Calculated properties

Crystal, System, Functional, Remark, Result
gaseous Y(NH2)3, name: triamidoyttrium, G0W0@ωB97X-D3(BJ)//ωB97X-D3(BJ), not checked against measurements, "ionization energy of occupied level 1, counted from the highest, degenerate levels grouped 8.7 eV; ionization energy of occupied level 2, counted from the highest, degenerate levels grouped 9.0 eV; ionization energy of occupied level 3, counted from the highest, degenerate levels grouped 11.5 eV; ionization energy of occupied level 4, counted from the highest, degenerate levels grouped 12.3 eV; ionization energy of occupied level 5, counted from the highest, degenerate levels grouped 15.2 eV; ionization energy of occupied level 6, counted from the highest, degenerate levels grouped 24.8 eV"
gaseous MoPhF5, name: pentafluoro(phenyl)molybdenum, G0W0@ωB97X-D3(BJ)//ωB97X-D3(BJ), not checked against measurements, "ionization energy of occupied level 1, counted from the highest, degenerate levels grouped 9.9 eV; ionization energy of occupied level 2, counted from the highest, degenerate levels grouped 10.0 eV; ionization energy of occupied level 3, counted from the highest, degenerate levels grouped 11.5 eV; ionization energy of occupied level 4, counted from the highest, degenerate levels grouped 13.0 eV; ionization energy of occupied level 5, counted from the highest, degenerate levels grouped 13.5 eV; ionization energy of occupied level 6, counted from the highest, degenerate levels grouped 13.6 eV"
gaseous TaI2, name: tantalum diiodide, G0W0@ωB97X-D3(BJ)//ωB97X-D3(BJ), not checked against measurements; a ground state's spin is unsure, "ionization energy of occupied level 1, counted from the highest, degenerate levels grouped 7.8 eV; ionization energy of occupied level 2, counted from the highest, degenerate levels grouped 8.7 eV; ionization energy of occupied level 3, counted from the highest, degenerate levels grouped 10.2 eV; ionization energy of occupied level 4, counted from the highest, degenerate levels grouped 10.6 eV; ionization energy of occupied level 5, counted from the highest, degenerate levels grouped 10.6 eV; ionization energy of occupied level 6, counted from the highest, degenerate levels grouped 12.4 eV"
gaseous W(tBu)F5, name: (tert-butyl)pentafluorotungsten, G0W0@ωB97X-D3(BJ)//ωB97X-D3(BJ), not checked against measurements, "ionization energy of occupied level 1, counted from the highest, degenerate levels grouped 10.5 eV; ionization energy of occupied level 2, counted from the highest, degenerate levels grouped 12.6 eV; ionization energy of occupied level 3, counted from the highest, degenerate levels grouped 13.7 eV; ionization energy of occupied level 4, counted from the highest, degenerate levels grouped 14.0 eV; ionization energy of occupied level 5, counted from the highest, degenerate levels grouped 14.4 eV; ionization energy of occupied level 6, counted from the highest, degenerate levels grouped 14.5 eV"
gaseous MoO2, name: molybdenum dioxide, G0W0@ωB97X-D3(BJ)//ωB97X-D3(BJ), not checked against measurements, "ionization energy of occupied level 1, counted from the highest, degenerate levels grouped 8.7 eV; ionization energy of occupied level 2, counted from the highest, degenerate levels grouped 8.8 eV; ionization energy of occupied level 3, counted from the highest, degenerate levels grouped 11.1 eV; ionization energy of occupied level 4, counted from the highest, degenerate levels grouped 12.0 eV; ionization energy of occupied level 5, counted from the highest, degenerate levels grouped 12.0 eV; ionization energy of occupied level 6, counted from the highest, degenerate levels grouped 12.4 eV"
gaseous CF3CH2OCF2CHF2, "name: 1,1,2,2-tetrafluoroethyl 2,2,2-trifluoroethyl ether", G0W0@ωB97X-D3(BJ)//ωB97X-D3(BJ), -, "ionization energy of occupied level 1, counted from the highest, degenerate levels grouped 12.9 eV; ionization energy of occupied level 2, counted from the highest, degenerate levels grouped 13.5 eV; ionization energy of occupied level 3, counted from the highest, degenerate levels grouped 14.1 eV; ionization energy of occupied level 4, counted from the highest, degenerate levels grouped 15.4 eV; ionization energy of occupied level 5, counted from the highest, degenerate levels grouped 15.7 eV; ionization energy of occupied level 6, counted from the highest, degenerate levels grouped 15.8 eV"
gaseous TiF2Cl2, name: dichlorodifluorotitanium, G0W0@ωB97X-D3(BJ)//ωB97X-D3(BJ), not checked against measurements, "ionization energy of occupied level 1, counted from the highest, degenerate levels grouped 12.4 eV; ionization energy of occupied level 2, counted from the highest, degenerate levels grouped 12.7 eV; ionization energy of occupied level 3, counted from the highest, degenerate levels grouped 12.9 eV; ionization energy of occupied level 4, counted from the highest, degenerate levels grouped 13.3 eV; ionization energy of occupied level 5, counted from the highest, degenerate levels grouped 13.8 eV; ionization energy of occupied level 6, counted from the highest, degenerate levels grouped 14.1 eV"
gaseous HfCpF, name: (cyclopentadienyl)fluorohafnium, G0W0@ωB97X-D3(BJ)//ωB97X-D3(BJ), not checked against measurements; spin-contaminated, "ionization energy of occupied level 1, counted from the highest, degenerate levels grouped 6.5 eV; ionization energy of occupied level 2, counted from the highest, degenerate levels grouped 9.6 eV; ionization energy of occupied level 3, counted from the highest, degenerate levels grouped 13.7 eV; ionization energy of occupied level 4, counted from the highest, degenerate levels grouped 13.7 eV; ionization energy of occupied level 5, counted from the highest, degenerate levels grouped 13.9 eV; ionization energy of occupied level 6, counted from the highest, degenerate levels grouped 14.3 eV"
gaseous AlH(vinyl), name: hydrido(vinyl)aluminium, G0W0@ωB97X-D3(BJ)//ωB97X-D3(BJ), not checked against measurements, "ionization energy of occupied level 1, counted from the highest, degenerate levels grouped 7.8 eV; ionization energy of occupied level 2, counted from the highest, degenerate levels grouped 10.5 eV; ionization energy of occupied level 3, counted from the highest, degenerate levels grouped 10.6 eV; ionization energy of occupied level 4, counted from the highest, degenerate levels grouped 11.0 eV; ionization energy of occupied level 5, counted from the highest, degenerate levels grouped 12.7 eV; ionization energy of occupied level 6, counted from the highest, degenerate levels grouped 13.3 eV"
gaseous B(OiPr)2, name: diisopropoxoboron, G0W0@ωB97X-D3(BJ)//ωB97X-D3(BJ), not checked against measurements, "ionization energy of occupied level 1, counted from the highest, degenerate levels grouped 7.8 eV; ionization energy of occupied level 2, counted from the highest, degenerate levels grouped 10.6 eV; ionization energy of occupied level 3, counted from the highest, degenerate levels grouped 11.7 eV; ionization energy of occupied level 4, counted from the highest, degenerate levels grouped 11.9 eV; ionization energy of occupied level 5, counted from the highest, degenerate levels grouped 12.0 eV; ionization energy of occupied level 6, counted from the highest, degenerate levels grouped 13.1 eV"
gaseous Hf(NCO)4, name: tetrakis(isocyanato)hafnium, G0W0@ωB97X-D3(BJ)//ωB97X-D3(BJ), not checked against measurements, "ionization energy of occupied level 1, counted from the highest, degenerate levels grouped 11.4 eV; ionization energy of occupied level 2, counted from the highest, degenerate levels grouped 11.9 eV; ionization energy of occupied level 3, counted from the highest, degenerate levels grouped 12.3 eV; ionization energy of occupied level 4, counted from the highest, degenerate levels grouped 16.3 eV; ionization energy of occupied level 5, counted from the highest, degenerate levels grouped 16.7 eV; ionization energy of occupied level 6, counted from the highest, degenerate levels grouped 17.3 eV"
gaseous SnEt2, name: diethyltin, G0W0@ωB97X-D3(BJ)//ωB97X-D3(BJ), -, "ionization energy of occupied level 1, counted from the highest, degenerate levels grouped 7.9 eV"
gaseous Hf(NMe2)3(SMe), name: tris(dimethylamido)(methanethiolato)hafnium, G0W0@ωB97X-D3(BJ)//ωB97X-D3(BJ), not checked against measurements, "ionization energy of occupied level 1, counted from the highest, degenerate levels grouped 8.1 eV; ionization energy of occupied level 2, counted from the highest, degenerate levels grouped 8.4 eV; ionization energy of occupied level 3, counted from the highest, degenerate levels grouped 8.7 eV; ionization energy of occupied level 4, counted from the highest, degenerate levels grouped 9.3 eV; ionization energy of occupied level 5, counted from the highest, degenerate levels grouped 11.2 eV; ionization energy of occupied level 6, counted from the highest, degenerate levels grouped 12.0 eV"
gaseous Fe(CO)3, name: tricarbonyliron, G0W0@ωB97X-D3(BJ)//ωB97X-D3(BJ), not checked against measurements, "ionization energy of occupied level 1, counted from the highest, degenerate levels grouped 7.2 eV; ionization energy of occupied level 2, counted from the highest, degenerate levels grouped 7.4 eV; ionization energy of occupied level 3, counted from the highest, degenerate levels grouped 7.7 eV; ionization energy of occupied level 4, counted from the highest, degenerate levels grouped 8.5 eV; ionization energy of occupied level 5, counted from the highest, degenerate levels grouped 8.8 eV; ionization energy of occupied level 6, counted from the highest, degenerate levels grouped 8.8 eV"
gaseous Ni(NH2), name: amidonickel, G0W0@ωB97X-D3(BJ)//ωB97X-D3(BJ), not checked against measurements, "ionization energy of occupied level 1, counted from the highest, degenerate levels grouped 7.5 eV; ionization energy of occupied level 2, counted from the highest, degenerate levels grouped 8.2 eV; ionization energy of occupied level 3, counted from the highest, degenerate levels grouped 8.4 eV; ionization energy of occupied level 4, counted from the highest, degenerate levels grouped 8.6 eV; ionization energy of occupied level 5, counted from the highest, degenerate levels grouped 8.6 eV; ionization energy of occupied level 6, counted from the highest, degenerate levels grouped 8.7 eV"
gaseous nBuNH2, name: butylamine, G0W0@ωB97X-D3(BJ)//ωB97X-D3(BJ), -, "ionization energy of occupied level 1, counted from the highest, degenerate levels grouped 9.5 eV; ionization energy of occupied level 2, counted from the highest, degenerate levels grouped 12.0 eV; ionization energy of occupied level 3, counted from the highest, degenerate levels grouped 12.2 eV; ionization energy of occupied level 4, counted from the highest, degenerate levels grouped 12.7 eV; ionization energy of occupied level 5, counted from the highest, degenerate levels grouped 12.7 eV; ionization energy of occupied level 6, counted from the highest, degenerate levels grouped 13.5 eV"
gaseous In(vinyl)3, name: trivinylindium, G0W0@ωB97X-D3(BJ)//ωB97X-D3(BJ), -, "ionization energy of occupied level 1, counted from the highest, degenerate levels grouped 9.5 eV"
gaseous SnMe3(OPh), name: trimethyl(phenoxo)tin, G0W0@ωB97X-D3(BJ)//ωB97X-D3(BJ), -, "ionization energy of occupied level 1, counted from the highest, degenerate levels grouped 7.9 eV"
gaseous Ir(C5Me5)(C2H4), name: (ethylene)(pentamethylcyclopentadienyl)iridium, G0W0@ωB97X-D3(BJ)//ωB97X-D3(BJ), not checked against measurements, "ionization energy of occupied level 1, counted from the highest, degenerate levels grouped 6.6 eV; ionization energy of occupied level 2, counted from the highest, degenerate levels grouped 7.2 eV; ionization energy of occupied level 3, counted from the highest, degenerate levels grouped 7.6 eV; ionization energy of occupied level 4, counted from the highest, degenerate levels grouped 7.8 eV; ionization energy of occupied level 5, counted from the highest, degenerate levels grouped 9.1 eV; ionization energy of occupied level 6, counted from the highest, degenerate levels grouped 9.9 eV"
gaseous NEtMe, name: ethylmethylaminyl radical, G0W0@ωB97X-D3(BJ)//ωB97X-D3(BJ), not checked against measurements, "ionization energy of occupied level 1, counted from the highest, degenerate levels grouped 9.8 eV; ionization energy of occupied level 2, counted from the highest, degenerate levels grouped 10.5 eV; ionization energy of occupied level 3, counted from the highest, degenerate levels grouped 12.8 eV; ionization energy of occupied level 4, counted from the highest, degenerate levels grouped 12.9 eV; ionization energy of occupied level 5, counted from the highest, degenerate levels grouped 13.6 eV; ionization energy of occupied level 6, counted from the highest, degenerate levels grouped 14.6 eV"
gaseous RhCp(C2H4)2, name: (cyclopentadienyl)bis(ethylene)rhodium, G0W0@ωB97X-D3(BJ)//ωB97X-D3(BJ), not checked against measurements, "ionization energy of occupied level 1, counted from the highest, degenerate levels grouped 7.3 eV; ionization energy of occupied level 2, counted from the highest, degenerate levels grouped 8.0 eV; ionization energy of occupied level 3, counted from the highest, degenerate levels grouped 8.4 eV; ionization energy of occupied level 4, counted from the highest, degenerate levels grouped 9.0 eV; ionization energy of occupied level 5, counted from the highest, degenerate levels grouped 9.0 eV; ionization energy of occupied level 6, counted from the highest, degenerate levels grouped 10.1 eV"
gaseous WCl5(thf), name: pentachloro(tetrahydrofuran)tungsten, G0W0@ωB97X-D3(BJ)//ωB97X-D3(BJ), not checked against measurements, "ionization energy of occupied level 1, counted from the highest, degenerate levels grouped 8.2 eV; ionization energy of occupied level 2, counted from the highest, degenerate levels grouped 10.5 eV; ionization energy of occupied level 3, counted from the highest, degenerate levels grouped 10.9 eV; ionization energy of occupied level 4, counted from the highest, degenerate levels grouped 11.2 eV; ionization energy of occupied level 5, counted from the highest, degenerate levels grouped 11.5 eV; ionization energy of occupied level 6, counted from the highest, degenerate levels grouped 11.6 eV"
gaseous PtCl(CO)2, name: dicarbonylchloroplatinum, G0W0@ωB97X-D3(BJ)//ωB97X-D3(BJ), not checked against measurements, "ionization energy of occupied level 1, counted from the highest, degenerate levels grouped 8.7 eV; ionization energy of occupied level 2, counted from the highest, degenerate levels grouped 10.1 eV; ionization energy of occupied level 3, counted from the highest, degenerate levels grouped 10.2 eV; ionization energy of occupied level 4, counted from the highest, degenerate levels grouped 10.4 eV; ionization energy of occupied level 5, counted from the highest, degenerate levels grouped 10.5 eV; ionization energy of occupied level 6, counted from the highest, degenerate levels grouped 10.8 eV"
gaseous LaH(OEt)2, name: diethoxohydridolanthanum, G0W0@ωB97X-D3(BJ)//ωB97X-D3(BJ), not checked against measurements, "ionization energy of occupied level 1, counted from the highest, degenerate levels grouped 8.2 eV; ionization energy of occupied level 2, counted from the highest, degenerate levels grouped 9.8 eV; ionization energy of occupied level 3, counted from the highest, degenerate levels grouped 9.9 eV; ionization energy of occupied level 4, counted from the highest, degenerate levels grouped 12.9 eV; ionization energy of occupied level 5, counted from the highest, degenerate levels grouped 13.2 eV; ionization energy of occupied level 6, counted from the highest, degenerate levels grouped 13.6 eV"
gaseous Zr(NEtMe)3, name: tris(ethylmethylamido)zirconium, G0W0@ωB97X-D3(BJ)//ωB97X-D3(BJ), not checked against measurements, "ionization energy of occupied level 1, counted from the highest, degenerate levels grouped 5.3 eV; ionization energy of occupied level 2, counted from the highest, degenerate levels grouped 7.8 eV; ionization energy of occupied level 3, counted from the highest, degenerate levels grouped 8.2 eV; ionization energy of occupied level 4, counted from the highest, degenerate levels grouped 10.7 eV; ionization energy of occupied level 5, counted from the highest, degenerate levels grouped 12.4 eV; ionization energy of occupied level 6, counted from the highest, degenerate levels grouped 12.4 eV"
gaseous GeCl2(py), name: dichloro(pyridine)germanium, G0W0@ωB97X-D3(BJ)//ωB97X-D3(BJ), -, "ionization energy of occupied level 1, counted from the highest, degenerate levels grouped 8.9 eV; ionization energy of occupied level 2, counted from the highest, degenerate levels grouped 10.3 eV; ionization energy of occupied level 3, counted from the highest, degenerate levels grouped 10.5 eV; ionization energy of occupied level 4, counted from the highest, degenerate levels grouped 10.8 eV; ionization energy of occupied level 5, counted from the highest, degenerate levels grouped 10.9 eV; ionization energy of occupied level 6, counted from the highest, degenerate levels grouped 11.4 eV"
gaseous SiF4(PMe3), name: tetrafluoro(trimethylphosphine)silicon, G0W0@ωB97X-D3(BJ)//ωB97X-D3(BJ), -, "ionization energy of occupied level 1, counted from the highest, degenerate levels grouped 10.3 eV; ionization energy of occupied level 2, counted from the highest, degenerate levels grouped 13.0 eV; ionization energy of occupied level 3, counted from the highest, degenerate levels grouped 13.8 eV; ionization energy of occupied level 4, counted from the highest, degenerate levels grouped 14.8 eV; ionization energy of occupied level 5, counted from the highest, degenerate levels grouped 14.8 eV; ionization energy of occupied level 6, counted from the highest, degenerate levels grouped 15.1 eV"
gaseous InClI2, name: chlorodiiodoindium, G0W0@ωB97X-D3(BJ)//ωB97X-D3(BJ), -, "ionization energy of occupied level 1, counted from the highest, degenerate levels grouped 10.2 eV"
gaseous CoMe, name: methylcobalt, G0W0@ωB97X-D3(BJ)//ωB97X-D3(BJ), not checked against measurements, "ionization energy of occupied level 1, counted from the highest, degenerate levels grouped 7.1 eV; ionization energy of occupied level 2, counted from the highest, degenerate levels grouped 8.3 eV; ionization energy of occupied level 3, counted from the highest, degenerate levels grouped 8.3 eV; ionization energy of occupied level 4, counted from the highest, degenerate levels grouped 9.8 eV; ionization energy of occupied level 5, counted from the highest, degenerate levels grouped 9.8 eV; ionization energy of occupied level 6, counted from the highest, degenerate levels grouped 10.7 eV"
gaseous Al(CF3)3, name: tris(trifluoromethyl)aluminium, G0W0@ωB97X-D3(BJ)//ωB97X-D3(BJ), -, "ionization energy of occupied level 1, counted from the highest, degenerate levels grouped 12.4 eV"
gaseous RuOI2, name: diiodooxoruthenium, G0W0@ωB97X-D3(BJ)//ωB97X-D3(BJ), not checked against measurements; a ground state's spin is unsure, "ionization energy of occupied level 1, counted from the highest, degenerate levels grouped 8.9 eV; ionization energy of occupied level 2, counted from the highest, degenerate levels grouped 9.5 eV; ionization energy of occupied level 3, counted from the highest, degenerate levels grouped 9.9 eV; ionization energy of occupied level 4, counted from the highest, degenerate levels grouped 10.5 eV; ionization energy of occupied level 5, counted from the highest, degenerate levels grouped 10.9 eV; ionization energy of occupied level 6, counted from the highest, degenerate levels grouped 11.4 eV"
gaseous NHCl2, name: dichloroamine, G0W0@ωB97X-D3(BJ)//ωB97X-D3(BJ), -, "ionization energy of occupied level 1, counted from the highest, degenerate levels grouped 10.5 eV; ionization energy of occupied level 2, counted from the highest, degenerate levels grouped 11.9 eV; ionization energy of occupied level 3, counted from the highest, degenerate levels grouped 12.6 eV; ionization energy of occupied level 4, counted from the highest, degenerate levels grouped 15.0 eV; ionization energy of occupied level 5, counted from the highest, degenerate levels grouped 16.4 eV; ionization energy of occupied level 6, counted from the highest, degenerate levels grouped 17.7 eV"